WVS4 (P-3m1, No. 164) by HSE06+D3(BJ) → near-Fermi-level density of states (DOS, window half-width ≈ 0.4 eV) 0.074 states/eV per atom, spin polarization around the Fermi energy -56.53 %, largest atomic spin magnetic moment 1.017 μB
HfNb$_{2}$Mo$_{3}$ (#123), manganese incorporated on the niobium sublattice (Mn$_\text{Nb}$), on 1 of 8 sublattice sites by r²SCAN-L → near-Fermi-level density of states (DOS, window half-width ≈ 0.4 eV) 0.970 states/eV per atom
Sc4SbTe3 (Cmmm) by HSE12s → near-Fermi-level density of states (DOS, window half-width ≈ 0.4 eV) 0.542 states/eV per atom
HfZrC (P3m1), neutral C vacancy, 27-atom cell by r²SCAN → near-Fermi-level density of states (DOS, window half-width ≈ 0.4 eV) 0.740 states/eV per atom
HfVS$_{4}$ (#164) by rVV10 → near-Fermi-level density of states (DOS, window half-width ≈ 0.4 eV) 0.435 states/eV per atom, spin polarization around the Fermi energy 80.74 %, largest atomic spin magnetic moment 1.122 μB
Ta$_{3}$Ru (#123) by PBEsol → near-Fermi-level density of states (DOS, window half-width ≈ 0.4 eV) 0.560 states/eV per atom
CrMn$_{2}$Ni (#123), tungsten incorporated on the chromium sublattice (W$_\text{Cr}$), on 1 of 8 sublattice sites by optB88-vdW (remark: doubtful) → near-Fermi-level density of states (DOS, window half-width ≈ 0.4 eV) 0.997 states/eV per atom, net spin magnetization integrated over the cell 33.54 μB, largest atomic spin magnetic moment 2.548 μB
tetragonal Pt$_{2}$Si, zirconium incorporated on the platinum sublattice (Zr$_\text{Pt}$), on 1 of 16 sublattice sites by PBEsol → near-Fermi-level density of states (DOS, window half-width ≈ 0.4 eV) 0.429 states/eV per atom
Nb2Pt3S6Se4 (P3m1), Al substituting for Nb (next to 6 S), 1 in 6 by rVV10 → near-Fermi-level density of states (DOS, window half-width ≈ 0.4 eV) 0.337 states/eV per atom
TiS (#194) by HSE06 → near-Fermi-level density of states (DOS, window half-width ≈ 0.4 eV) 0.373 states/eV per atom
Mg$_{3}$Ni$_{2}$Ga (#227), neutral gallium vacancy defect (Vac$_\text{Ga}$), supercell of 24 atoms by PBEsol → near-Fermi-level density of states (DOS, window half-width ≈ 0.4 eV) 0.541 states/eV per atom
Hf2Pt9Ga (P4/mmm) by rev-vdW-DF2 → near-Fermi-level density of states (DOS, window half-width ≈ 0.4 eV) 0.378 states/eV per atom
PtNiAl$_{3}$ (#156), lead incorporated on the platinum sublattice (Pb$_\text{Pt}$) (site 2 of 3), on 1 of 12 sublattice sites by BEEF-vdW → near-Fermi-level density of states (DOS, window half-width ≈ 0.4 eV) 0.243 states/eV per atom
MoRu4Al3 (I4/mmm), Cu substituting for Ru, 1 in 16 by SG4 → near-Fermi-level density of states (DOS, window half-width ≈ 0.4 eV) 0.367 states/eV per atom
Ag$_{3}$CuCo$_{2}$Sn$_{2}$ (#166), zinc incorporated on the copper sublattice (Zn$_\text{Cu}$), on 1 of 4 sublattice sites by BEEF-vdW → near-Fermi-level density of states (DOS, window half-width ≈ 0.4 eV) 0.619 states/eV per atom
ordered Ta$_{2}$Ga$_{0.5}$Al$_{0.5}$C (#187) by r²SCAN → near-Fermi-level density of states (DOS, window half-width ≈ 0.4 eV) 0.314 states/eV per atom
Zr4C3Si (P63/mmc), neutral Si vacancy, 64-atom cell by r²SCAN+D3(BJ)-ATM (remark: doubtful) → near-Fermi-level density of states (DOS, window half-width ≈ 0.4 eV) 0.230 states/eV per atom
BaCo$_{2}$Si$_{2}$ (#139) by PBEsol → near-Fermi-level density of states (DOS, window half-width ≈ 0.4 eV) 0.472 states/eV per atom
BaCu$_{3}$O$_{4}$ (#65), selenium incorporated on the copper sublattice (Se$_\text{Cu}$) (site 2 of 2), on 1 of 12 sublattice sites by PBEsol (remark: doubtful: the moment doesn't fit the electron count, so bands are partly filled on this k-mesh) → near-Fermi-level density of states (DOS, window half-width ≈ 0.4 eV) 0.381 states/eV per atom, spin polarization around the Fermi energy -0.29 %, net spin magnetization integrated over the cell 1.498 μB, largest atomic spin magnetic moment 0.452 μB
Sr$_{2}$PdZn$_{3}$Ga$_{4}$ (#21), aluminum incorporated on the gallium sublattice (Al$_\text{Ga}$) (site 2 of 3), on 1 of 12 sublattice sites by HSE06 → near-Fermi-level density of states (DOS, window half-width ≈ 0.4 eV) 0.347 states/eV per atom
Nb$_{5}$Si$_{3}$ (#193) by PBEsol → near-Fermi-level density of states (DOS, window half-width ≈ 0.4 eV) 0.705 states/eV per atom
YPd$_{2}$Al (#194), neutral aluminum-on-yttrium antisite defect (Al$_\text{Y}$), supercell of 32 atoms by LDA → near-Fermi-level density of states (DOS, window half-width ≈ 0.4 eV) 0.517 states/eV per atom
Sr$_{3}$Ir$_{4}$Sn$_{4}$ (#121) by r²SCAN+SOC → near-Fermi-level density of states (DOS, window half-width ≈ 0.4 eV) 0.468 states/eV per atom
Rh2CuAl (P4/mmm), Ga substituting for Al, 1 in 8 by PBEsol → near-Fermi-level density of states (DOS, window half-width ≈ 0.4 eV) 0.835 states/eV per atom